Simulation summary

Crystal, System, Method, Remark, Mean energy of the Sc d level in the conduction band (above the valence band edge) [eV], Bottom of the Sc d level in the conduction band (above the valence band edge) [eV], Top of the Sc d level in the conduction band (above the valence band edge) [eV], Filling of the Sc d level in the conduction band [%], Share on Sc of the Sc d level in the conduction band [%]
"Sc-substituted β-Ga₂O₃ (C2/m, Sc on Ga sites, Sc/(Sc+Ga) = 4.17 at.%, 1.6×10²¹ cm⁻³)", "dopants: neutral and periodic, site neighbors: 6 O, lattice: undoped r2SCAN, site symmetry: m, SOC: off", LAK on r²SCAN geometries, not checked against measurements, 6.11, 5.79, 6.36, 0.0, 70
InGaZnO₄ (R3m) containing 3.1×10²¹ cm⁻³ of Sc_Ga defects (25% of Ga sites), "crystal with separate Ga and Zn layers, neutral dopants in a periodic supercell, undoped r2SCAN lattice parameters, without SOC", LAK on r²SCAN geometries, not checked against measurements, 5.63, 5.06, 6.05, 0.0, 68
InGaZnO₄ (R3m) containing 3.1×10²¹ cm⁻³ of Sc_In defects (25% of In sites), "crystal with separate Ga and Zn layers, neutral dopants in a periodic supercell, undoped r2SCAN lattice parameters, without SOC", LAK on r²SCAN geometries, not checked against measurements, 5.16, 4.71, 5.64, 0.0, 72